Computed values

At the DFT-r2SCAN level, an O atom (bonded to 3 Ga and 1 Zn; 2.71 Å from the defect) at an O vacancy (charge +2; the missing O was bonded to 1 In, 1 Ga and 1 Zn; nearest metals Zn at 2.0 Å, In at 2.3 Å, Ga at 2.9 Å, Zn at 3.2 Å and Ga at 3.3 Å) in amorphous InGaZnO4 of low density (4.75 g/cm³) (remark: such values missed their lab check; a learned potential made the glass) shows an electric quadrupole coupling constant C_Q of the O-17 nucleus of 1.86 MHz and an asymmetry η_Q of the quadrupole coupling tensor of 0.41.
According to rev-vdW-DF2, CH3CH(CH3)NCHCH3 adsorbed on Al-terminated θ-CuAl2(001) (remark: this method missed its lab check on binding energies) has a harmonic Gibbs free energy of adsorption at 10 Pa and 200 °C of -0.69 eV, a harmonic Gibbs free energy of adsorption at 10 Pa and 300 °C of -0.39 eV and a harmonic Gibbs free energy of adsorption at 10 Pa and 400 °C of -0.09 eV.
At the r2SCAN-D4//ωB97X-D3(BJ) level, the gas-phase reaction e + YH2 → YH + H⁺ + 2e (remark: not checked against measurements) shows a thermodynamic threshold (T = 0 K) of 16.59 eV.
According to DFT-HSE06, Nb on Hf's site in monoclinic HfO2 (P21/c) (net spin 1 μB at charge 0 and 2 μB at charge -1) has a (0/-) thermodynamic transition level above the valence band edge of 4.53 eV and a (0/-) thermodynamic transition level below the conduction band edge of 1.19 eV.
At the HSE06 on r2SCAN+rVV10 geometries level, vacancy-compensated Ca-doped Pca2₁ Hf0.5Zr0.5O2, Ca on 3.12% of cation sites and vacancies on 1.56% of O sites (clamped to the polar phase's (001) plane at -1% biaxial strain, in its own lowest orientation, one quasi-random Zr16Hf15CaO63 cell) (remark: not checked against measurements) shows a calculated band gap (counting any defect levels) of 5.14 eV.
According to r2SCAN+rVV10, COS/NH-terminated TiN(111), NH filling the next N layer (coverage 1.08 per nm², intact) (remark: an idealized termination; at best metastable, as a reacted form is lower in r2SCAN+rVV10) has a sum of the net atomic Bader charges over the adsorbate of -0.01 e and a ΔWF on adsorption of 0.01 eV.
At the r2SCAN on HSE06 geometries level, interstitial F next to interstitial H in alpha-quartz SiO2 (P3221) (charge -1, spin 1/2, about C1 symmetry, nucleus: O with 2 Si at 1.57 to 1.68 Å, 2.43 Å from the atom with the most spin) (remark: this charge is never the stable one; in a test radical the isotropic part was over 25% off the all-electron value) shows a ¹⁷O Fermi contact term of -8.55 MHz and an A_dip(¹⁷O) (A∥ = A_iso + 2A_dip) of -8.92 MHz.
According to DFT-PBEsol, vacancy-compensated Sb-doped Pca2₁ ZrO2, Sb on 18.8% of cation sites and vacancies on 4.69% of O sites (stress-free, one quasi-random Zr26Sb6O61 cell) (remark: not checked against measurements; uncertain, as one strain is very soft) has a bulk modulus (Voigt–Reuss–Hill average) of 158 GPa and a Hill-averaged shear modulus of 76 GPa.
According to r2SCAN on r2SCAN+rVV10 geometries, a surface Ir atom (bonded to H, O and 9 Ir; 1.2 Å below the adsorbate-free surface's top heavy atom; one of 2 alike) beside reacted SiH4 (split into SiH2 (on Ir and O) and 2 × H (on Ir)) on Ir(111)-(2×2)-O (θ = 1/4, fcc sites) (coverage 0.98 per nm²) (remark: other products may be lower) has a Q_Bader of Ir (ground state) of 0.24 e and a q_Bader(Ir) with the core hole (hole charge included) of 0.08 e.
At the r2SCAN+rVV10 level, a 3-atom ruthenium nucleus on the graphene surface (lowest flat-lying form) (remark: the flat form isn't level) shows a closest Ru···Ru contact within the cluster of 2.20 Å, a shortest distance to a surface C atom of 2.15 Å, a Bader net charge on the supported cluster (positive = electron-deficient) of 0.59 e, a net spin magnetisation of the cluster by Hirshfeld partitioning of 2.0 Bohr magnetons and an adhesion energy relative to the free cluster frozen in its supported geometry (positive = bound) of 2.50 eV.
According to HSE06 ΔSCF on r2SCAN+rVV10 geometries, a C atom (bonded to 3 H and O) of intact adsorbed SiMe3(OMe) on non-crystalline Al2O3 carrying 7.2 OH per nm² of surface (coverage 0.90 per nm²) (remark: not checked against measurements; one small patch, and a learned potential made the glass; the surface is metastable, as it has a lower form) has a core-level C 1s binding-energy shift (relative to C bonded to 3 H and O in gaseous SiMe3(OMe)) of 0.08 eV.
According to B2GP-PLYP-D3(BJ)//ωB97X-D3(BJ), the gas-phase dissociative electron attachment e⁻ + AlH2(NHtBu) → AlH(NHtBu)⁻ + H (remark: not checked against measurements) has a thermodynamic threshold (T = 0 K) of 2.63 eV.
At the RPBE//r2SCAN+rVV10 level, the reaction Al(iBu)3 → C12H26Al* + H* (by C-H scission; Al(iBu)3 = triisobutylaluminium) on bare (0001) face of ruthenium (1.57 nm² cell) (remark: not checked against measurements) shows a reaction energy before product desorption, relative to the separated reactants, with the surface annealed of 0.32 eV.
At the r2SCAN+rVV10 level, the reaction F(g) → F(surface) on initially bare Si(100), with buckled dimers (p(2×2)), after adsorbing 16.9 F per nm² (1.18 nm² cell) (remark: this method missed its lab check on metals; a rebuilt layer, which a real surface needn't reach) shows a ΔE_r averaged over coverage from 0 to this value of -5.38 eV.
At the scalar-relativistic r2SCAN level, a two-atom system of uncharged Ti and Cd in free space (lowest electronic state found, head-on collision, by centre-of-mass energy) (remark: not checked against measurements; r2SCAN's free Ti atom has a configuration that isn't the lowest in CCSD(T)) shows a distance of closest approach at 1 eV of 2.175 Å, a distance of closest approach at 3 eV of 1.967 Å, a distance of closest approach at 10 eV of 1.672 Å, a distance of closest approach at 30 eV of 1.386 Å and a distance of closest approach at 100 eV of 1.078 Å.
At the r2SCAN+rVV10 level, EtOH adsorbed on bare AlN(10-10) (coverage 1.08 per nm², intact) (remark: at best metastable, as a reacted form is lower in r2SCAN+rVV10) shows an energy cost of deforming the surface to its adsorbed geometry of 0.12 eV, an adsorbate distortion energy of 0.10 eV, an E_int between the deformed adsorbate and surface of -1.97 eV and a nonlocal dispersion contribution to the adsorption energy of -0.25 eV.